DFT results

Task: estimate the r²SCAN result for an O atom (bonded to 2 In, 1 Ga and 1 Zn; 3.42 Å from the defect) at interstitial H (charge -1; as a hydroxyl; nearest metals Zn at 2.4 Å, In at 2.6 Å, In at 3.0 Å, Ga at 3.2 Å and Ga at 3.2 Å) in amorphous InGaZnO4 of low density (5.24 g/cm³) (remark: such values missed their lab check; a learned potential made the glass; metals trap two of the electrons, and in HSE06 such forms are almost never as stable as charge +1; includes a lasting rearrangement of the glass).
Answer: nuclear quadrupole coupling constant C_Q of ¹⁷O -3.41 MHz and asymmetry parameter of the nuclear quadrupole interaction 0.65